[HSE06] H_i near the SiO2/GaN(1-100) interface, depth 5.3 Å in GaN from interface 1, N-bonded (1) at charge +1, Ga-bonded (3) at charge -1 (remark: one site in one model; shallow levels aren't counted; its depth differs with its charge): stable charge state q at EF = EV (GaN) = 1 e, stable defect charge state at EF = EC of GaN = -1 e